{"formula": "Al2BInN4", "sg": "P2/m", "xc": "r2SCAN0", "calculated smallest direct gap [eV]": 3.718}
{"formula": "Co5Ni4", "sg": "I4/mmm", "xc": "PET-OMat-S (machine-learned potential)", "remark": "without LO-TO splitting", "highest-frequency Γ mode without LO–TO splitting [cm-1]": 265}
{"formula": "FeRh2In", "sg": "P4/mmm", "case": "P4/mmm order with 33% unlike pairs", "xc": "RPA@PBEsol", "remark": "doubtful: it includes the strain energy of another functional's geometry", "configurational energy (Fm-3m ordering taken as zero) [meV/atom]": 25.18}
{"formula": "Ga3Se4Te2Tl3", "case": "2D form", "xc": "PBEsol", "remark": "doubtful", "electron affinity (EA) [eV]": 4.51}
{"formula": "Sc2Te3", "sg": "Fddd", "case": "under +2.4% shear between [100] and [001]", "xc": "GAM", "E(ε) − E(0) [meV/atom]": 1.059, "shear stress [GPa]": 0.443}
{"formula": "AlMn", "sg": "P4/mmm", "experimental value": "AlMn (τ, P4/mmm): ordered moment = 1.94 μB (for Mn)", "xc": "PBEsol", "remark": "not the ground state", "density of states within about 0.4 eV of the Fermi energy [states/eV per atom]": 1.404, "largest local spin magnetic moment μ_spin [μ_B]": 1.620}
{"formula": "Hg3PbS2Se2", "sg": "Pmm2", "case": "Amm2 ordering", "xc": "PET-OMAD-S (machine-learned potential)", "formation energy from the elements [eV per atom]": -0.20}
{"formula": "BCd2FO3", "sg": "R-3c", "xc": "r2SCAN", "compression modulus [GPa]": 69}
{"formula": "HfI6Ru", "sg": "P-31m", "xc": "LDA", "cell volume per atom [Å^3/atom]": 32.9}
{"formula": "Mg3Zn3Se4Te2", "sg": "P3m1", "xc": "PBEsol", "cell volume per atom [Å^3/atom]": 26.3}
{"formula": "GeS2", "sg": "P63/mmc", "xc": "HSE06+D3(BJ)", "remark": "doubtful: it includes the strain energy of another functional's geometry", "total energy with respect to the P3121 structure [meV/atom]": 433.4}
{"formula": "AuCu3S2", "sg": "R32", "xc": "r2SCAN", "cell volume per atom [Å^3/atom]": 18.9}
{"formula": "C18H10Cl2N2O4", "sg": "P2_1/c", "xc": "TASK", "calculated VBM–CBM gap [eV]": 0.00}
{"formula": "C3Hf2Ru2", "sg": "C2/m", "case": "+1.5% [001] uniaxial strain", "xc": "r2SCAN", "lattice parameter a [Å]": 10.60, "b [Å]": 3.217, "lattice constant c [Å]": 5.420, "mass per unit volume [g/cc]": 11.29, "mean nearest-neighbor separation [Å]": 2.122, "min. Hf–1NN distance [Å]": 2.272}
{"formula": "PbCdSe2", "sg": "P3m1", "xc": "PBEsol", "calculated smallest direct gap [eV]": 1.046}
{"formula": "RbSe2Yb", "sg": "R-3m", "xc": "CAM-B3LYP", "remark": "4f levels left out", "calculated VBM–CBM gap [eV]": 5.66}
{"formula": "Cu5Li4", "sg": "I4/mmm", "xc": "r2SCAN", "density of states within about 0.2 eV of the Fermi energy [states/eV per atom]": 0.271}
{"formula": "CH6F6N3As", "sg": "R-3m", "case": "at 3 GPa", "xc": "r2SCAN+D3(BJ)", "remark": "without LO-TO splitting", "highest-frequency Γ mode without LO–TO splitting [cm-1]": 3715}
{"formula": "O3SrZn2", "sg": "Immm", "xc": "DD-RSH-CAM", "calculated smallest direct gap [eV]": 4.901}
{"formula": "Cd5MgSe4Te2", "sg": "P3m1", "case": "+1.6% [11-20] uniaxial strain", "xc": "PET-OMAD-S (machine-learned potential)", "cell volume per atom [Å^3/atom]": 29.9}
{"formula": "BaRh2Sn", "sg": "P6_3/mmc", "case": "-3% (10-10) biaxial strain", "xc": "PET-MAD-S 1.6 (machine-learned potential)", "E(ε) − E(0) [meV/atom]": 12.44, "mean in-plane normal stress in the tension-positive convention [GPa]": -2.833}
{"formula": "B2GeMgO6", "sg": "R-3", "case": "under +1.5% shear between [1-100] and [0001]", "xc": "PBEsol", "average electron effective mass [mₑ]": 1.05}
{"formula": "Ta2VMn3", "sg": "P63/mmc", "xc": "r2SCAN", "remark": "doubtful", "cell volume per atom [Å^3/atom]": 14.1}
{"formula": "BInLi2S4", "sg": "Ama2", "xc": "PBEsol", "hole effective mass mh* harmonically averaged over directions [mₑ]": 1.032, "configurational energy (I-4 ordering taken as zero) [meV/atom]": 43.48}
{"formula": "AlFeLa2Se6", "sg": "Fm-3m", "xc": "PBEsol", "cell volume per atom [Å^3/atom]": 22.3}
{"formula": "Ba3O9Ti2Zr", "sg": "Pmm2", "case": "at p = 1.5 GPa", "xc": "rigid-ion Morse (force field)", "remark": "doubtful", "cell volume per atom [Å^3/atom]": 13.4}
{"formula": "Al4MnNi2", "sg": "R-3m", "case": "at the lattice parameters of MnPt2Al4", "xc": "PBEsol", "mean nearest-neighbor separation [Å]": 2.535, "average Ni-site bond length (11 nearest neighbors) [Å]": 2.662}
{"formula": "CuI4In", "sg": "C2/m", "xc": "r2SCAN+D3(BJ)", "cell volume per atom [Å^3/atom]": 33.5}
{"formula": "AlFeSe3", "sg": "Cmc2_1", "xc": "SevenNet-l3i5 (machine-learned potential)", "remark": "doubtful: it relaxed to a cell whose proportions differ from the given one's by over 8%", "lowest optical phonon frequency at Γ (imaginary shown as negative) [cm-1]": 56.64}
{"formula": "Al2IBr", "sg": "C2/m", "xc": "rev-vdW-DF2", "mass per unit volume [g/cc]": 3.017, "mean nearest-neighbor separation [Å]": 2.604, "lattice parameter a [Å]": 9.116, "b [Å]": 4.786, "lattice constant c [Å]": 13.63, "cell angle beta (conventional cell) [degrees]": 105.2}
{"formula": "Ca2LiIn3Al4", "sg": "P-4m2", "xc": "MACE-MPA-0 (machine-learned potential)", "remark": "without LO-TO splitting", "highest-frequency Γ mode without LO–TO splitting [cm-1]": 317}
{"formula": "LaLu2O6Y", "sg": "P4/mmm", "xc": "r2SCAN", "formation energy from the elements [eV per atom]": -3.26}